Computed values

Task: estimate the r2SCAN shifted to the HSE06 gap result for Ruddlesden–Popper NaSmTiO$_{4}$ in P4/nmm.
Answer: refractive index at 589 nm (across c) 2.01 and refractive index at 589 nm (along c) 2.08

Q: What does r2SCAN+U give for NiTiAsO$_{6}$ in P$\bar{3}$1c?
A: The electron effective mass is 3.90 electron masses.

Task: estimate the r²SCAN result for VAu$_{5}$ in Cmmm.
Answer: volume 17.2 Å³ per atom

Task: estimate the r²SCAN result for Zn$_{2}$NI in Pnma.
Answer: field gradient Vzz (N) -0.83 ×10²¹ V/m², field gradient's asymmetry (N) 0.25, quadrupole coupling size (N) 0.410 MHz, highest NQR line (N) 0.333 MHz, field gradient Vzz (I) -8.62 ×10²¹ V/m² and field gradient's asymmetry (I) 0.63

Q: What does r²SCAN give for BaSrHf2O6 in I-42m?
A: The electron mass (in the ab plane) is 0.79 m_e and the electron mass (along c) is 0.43 m_e.

Task: estimate the r²SCAN result for the 193Ir Mössbauer effect in YIrP in I4$_{1}$md.
Answer: isomer shift against Ir metal (Ir) 0.73 mm/s

Task: estimate the r²SCAN result for BaMgZn2In2 in P-3m1.
Answer: interband ε2 (3 eV) 11 and interband ε2 (5 eV) 3.8

Task: estimate the r²SCAN result for FePt$_{6}$Ag in P4/mmm.
Answer: absorption of a small sphere in water (400 to 700 nm) 11 μm²/μm³ and absorption of a small sphere in water (700 to 1350 nm) 2.5 μm²/μm³

Task: estimate the r²SCAN result for Nb$_{2}$CoB$_{2}$ in P4/mbm.
Answer: quadrupole coupling size (Co) 5.26 MHz, highest NQR line (Co) 1.13 MHz, field gradient Vzz (B) 0.31 ×10²¹ V/m², field gradient's asymmetry (B) 0.94, quadrupole coupling size (B) 0.307 MHz and highest NQR line (B) 0.174 MHz

Task: estimate the r2SCAN+rVV10 result for NbVSe$_{4}$ in P2/m.
Answer: field gradient Vzz (Nb) -7.28 ×10²¹ V/m², field gradient's asymmetry (Nb) 0.04, quadrupole coupling size (Nb) 56.3 MHz, highest NQR line (Nb) 9.39 MHz, field gradient Vzz (V) -4.98 ×10²¹ V/m² and field gradient's asymmetry (V) 0.03

Q: What does r2SCAN+U+rVV10 give for Co$_{2}$InBr$_{8}$ in C2/m?
A: The band centre from the valence band top (filled shells, Br 4p) is -1.76 eV.

Q: What does r²SCAN give for Ta$_{2}$VB$_{4}$ in Immm?
A: The mean Bader charge (Ta) is 1.13 e, the mean Bader charge (V) is 1.30 e and the mean Bader charge (B) is -0.89 e.